DFT results

We ran RS-DDH on a neutral silicon vacancy (site 2 of 2) in SnGeSi2O8 (P2) (simulation box of 24 atoms) and found that its theoretical E_LUMO − E_HOMO is 2.966 eV, its M_tot per cell is 4 Bohr magnetons and its maximum spin magnetic moment on a single atom is 0.742 Bohr magnetons.

We ran TASK on the (010) surface of MgCdS2 (Cm) (10.2 Å film) and found that its electron affinity (EA) is 2.53 eV.

When a neutral platinum vacancy in MnPtCu2 (P4/mmm) (simulation box of 32 atoms) is calculated with PBEsol+DMFT, the largest local d moment surviving at long times in the paramagnet is 3.868 Bohr magnetons and the maximum instantaneous local moment of a d shell is 3.962 Bohr magnetons.

When Hg3Zn2Te5 (R3m) is calculated with HSE06, the V/N is 32.8 Å³/atom.